Computed values

Q: What does r²SCAN+rVV10 with independent particles and HSE06's gap, at 589 nm give for CsScO2 (space group Pna21) (gap: HSE06, wavelength: 589, thickness: 500)?
A: The refractive index at 589 nm (for photon energies below the direct gap) is 1.83 and the Δn at 589 nm (for hν < direct Eg) is 0.004.

Task: estimate the r²SCAN+rVV10 with independent particles and HSE06's gap, at 589 nm result for AgWO3(OH)·H2O (space group P21) (gap: HSE06, wavelength: 589, thickness: 500).
Answer: refractive index at 589 nm (for photon energies below the direct gap) 2.14 and Δn at 589 nm (for hν < direct Eg) 0.129

Task: estimate the r²SCAN+rVV10 with independent particles and HSE06's gap, at 589 nm result for HgCdS2 (space group Ibam) (gap: HSE06, wavelength: 589, thickness: 500).
Answer: refractive index at 589 nm (for photon energies below the direct gap) 2.68 and Δn at 589 nm (for hν < direct Eg) 0.514

Task: estimate the r²SCAN with independent particles and HSE06's gap, at 589 nm result for double perovskite Ba2ZnMoO6 (gap: HSE06, wavelength: 589, thickness: 500).
Answer: refractive index at 589 nm (for photon energies below the direct gap) 2.34 and Δn at 589 nm (for hν < direct Eg) 0.000